DFT results

optB88-vdW gives PbGe3SSeTe2 [Pmm2] (remark: doubtful: it includes the strain energy of another functional's geometry) an E_mix (ref. Pb4SSeTe2 and Ge4SSeTe2, both Pmm2) of 3.733 meV/atom.